Computed values

Calculations on Pt10CuNi [Imm2] with AM05 (remark: doubtful: it includes the strain energy of another functional's geometry) yield a mixing enthalpy with respect to P-62m Pt5Ni and P-62m Pt5Cu of 2.065 meV per atom.